First-principles data

ScBi2SbTe6 [Pm, no. 6], two-dimensional crystal, 1 monolayer / r²SCAN+rVV10 / calculated Eg: 1.07 eV